DFT results

Formula, Symmetry, System, Theory, Remark, Mean Fermi velocity [×10⁵ m/s]
cubic InIrLi2, F-43m, r2SCAN structure, PBEsol, -, 8.41
LiYGa4, P-6m2, r2SCAN structure, r2SCAN, -, 6.17
tetragonal In3Zr, I4/mmm, r2SCAN structure, r2SCAN, -, 7.71
NiAs-type palladium monoantimonide, -, r2SCAN structure, LAK, -, 10.0
Mg2Ru5B4, Pbam, "r2SCAN structure, axes c < a < b", r2SCAN, -, 3.61
La3Ni4Ga2, C2/m, "r2SCAN structure, axes b < c < a", r2SCAN+SOC, -, 2.98
cubic Sn7Ir3, Im-3m, r2SCAN structure, LAK, "its Fermi surface is small, so slight doping could change this greatly", 2.76
hexagonal Pb3Zr5Te, P63/mcm, r2SCAN structure, LAK, -, 4.01
tetragonal Al8Cu4Ca, I4/mmm, r2SCAN structure, HSE06, -, 9.13
cubic PbSc3C, Pm-3m, r2SCAN structure, HSE06, -, 4.18
IrSb, P63/mmc, r2SCAN structure, r2SCAN+SOC, the lattice has imaginary phonons at 295 K in one or more functionals, 8.31
orthorhombic diruthenium phosphide, Pnma, "r2SCAN structure, axes b < a < c", r2SCAN+SOC, -, 1.98
LaPdCd2, Cmcm, "r2SCAN structure, axes a < c < b", PBEsol, -, 5.12
rhombohedral Pd7P3, R-3, r2SCAN structure, r2SCAN+SOC, -, 3.84
hexagonal TaInSe2, P-6m2, r2SCAN structure, r2SCAN, the lattice has imaginary phonons at 295 K in one or more functionals, 6.10
orthorhombic ZnPd2, Pnma, "r2SCAN structure, axes b < a < c", r2SCAN+SOC, -, 7.27
tetragonal AlHf2, I4/mcm, r2SCAN structure, LAK, -, 4.15
B2 LuIr, Pm-3m, r2SCAN structure, HSE06, -, 8.76
YNiGe2, Cmcm, "r2SCAN structure, axes a < c < b", LAK, -, 6.52
LiRh2Si2, P4/mbm, r2SCAN structure, LAK, -, 7.13
hexagonal In3Rh2Ti3, P-62m, r2SCAN structure, r2SCAN+SOC, -, 3.29
RbAu4In6, P-6m2, r2SCAN structure, r2SCAN, -, 9.49
Ni5Sb2, C2/m, "r2SCAN structure, axes b < c < a", LAK, -, 3.82
tetragonal Sn3NiBa, I4mm, r2SCAN structure, PBEsol, -, 6.78
La2C3, I-43d, r2SCAN structure, r2SCAN, -, 1.70
Ba3Pb5, Cmcm, "r2SCAN structure, axes b < a < c", PBEsol, -, 3.61
Zr7P4, C2/m, "r2SCAN structure, axes b < c < a", r2SCAN, -, 2.64
rhombohedral Mo6LiS8, R-3, r2SCAN structure, r2SCAN+SOC, -, 2.14
K, Cmcm, "r2SCAN structure, axes a < b < c", PBEsol, in the main functional it relaxed into a higher symmetry, 7.86
trigonal NbHg3F6, P-31m, r2SCAN structure, HSE06, "without dispersion, so weakly bound layers or chains may lie too far apart", 18.1
hexagonal Al3Pd2Ca, P6/mmm, r2SCAN structure, LAK, -, 6.52
orthorhombic In2PtSr, Cmcm, "r2SCAN structure, axes a < c < b", PBEsol, -, 6.62